Within DFT (PBEsol), LaMn2SbAs (space group Cmcm) is found to have a lowest ω_opt(Γ) (< 0 if imaginary) of 78.61 cm^-1.
orthorhombic Na₂AgAs (space group Cmcm) was studied in DFT (PBEsol), where its lowest ω_opt(Γ) (< 0 if imaginary) equals 62.61 cm^-1, its orientation-averaged phonon thermal conductivity at 300 K equals 1.412 W/m·K and its mean κ_lat of the monoisotopic crystal at T = 300 K equals 1.414 W/m·K.
Within PET-MAD-S 1.6+D3(BJ) (machine-learned potential), chalcopyrite-type zinc tin antimonide (-3% strain applied along the [110] axis) is found to have a lowest ω_opt(Γ) (< 0 if imaginary) of 54.64 cm^-1.
Within DFT (PBEsol), orthorhombic Al₂B₃N₄Sb (space group Imm2) is found to have a lowest ω_opt(Γ) (< 0 if imaginary) of 65.44 cm^-1.
Within DFT (r2SCAN), monoclinic Li₃POSe₃ (space group Cm) is found to have a lowest ω_opt(Γ) (< 0 if imaginary) of 67.74 cm^-1.
orthorhombic ScCdGaAl (space group Pmmm) was studied in DFT (r2SCAN), where its lowest ω_opt(Γ) (< 0 if imaginary) equals 104.0 cm^-1.
Within PET-OMat-S+D3(BJ) (machine-learned potential), Cd3Mn2SeTe4 (space group I-4m2) (on the lattice of Cd3Zn2SeTe4) is found to have a lowest ω_opt(Γ) (< 0 if imaginary) of 22.39 cm^-1.
monoclinic TaPt₅ (space group C2/m) (ε_biax = +3% in the (001) plane, all other strains zero) was studied in DFT (r2SCAN), where its lowest ω_opt(Γ) (< 0 if imaginary) equals 78.74 cm^-1.
Within DFT (PBEsol), monoclinic Cu₂CdGeTe₂Se₂ (space group C2) is found to have a lowest ω_opt(Γ) (< 0 if imaginary) of 43.27 cm^-1.
Ba2Ag3P (space group Pmm2) was studied in DFT (PBEsol), where its lowest ω_opt(Γ) (< 0 if imaginary) equals 56.40 cm^-1, its electron-phonon coupling constant λ equals 0.290 and its average distance an electron travels between collisions at 300 K equals 7.901 nm.
Within DFT (PBEsol), inverse Heusler Mn₂NiGa (space group F4̄3m) (remark: doubtful) is found to have a lowest ω_opt(Γ) (< 0 if imaginary) of 192.2 cm^-1.
orthorhombic MoGeSi (space group Cmmm) was studied in PET-OMat-S (machine-learned potential), where its lowest ω_opt(Γ) (< 0 if imaginary) equals 159.0 cm^-1.
Ba3Mg2As4 (space group C2/m) (at 3 GPa) was studied in SOGGA, where its lowest ω_opt(Γ) (< 0 if imaginary) equals 63.74 cm^-1.
tetragonal InBi (indium monobismuthide) (space group P4/nmm) (shear strain of +2.25% between the [100] and [001] directions) was studied in PET-OMat-S (machine-learned potential), where its lowest ω_opt(Γ) (< 0 if imaginary) equals 30.96 cm^-1.
tetragonal Cs₂TeCl₄Br₂ (space group I4/mmm) was studied in PET-OMat-S+D3(BJ) (machine-learned potential), where its lowest ω_opt(Γ) (< 0 if imaginary) equals 33.46 cm^-1.
triclinic KVOBr₃Cl (space group P1) (+0.75% isotropic strain within the (001) plane) was studied in DFT (r2SCAN), where its lowest ω_opt(Γ) (< 0 if imaginary) equals 51.16 cm^-1.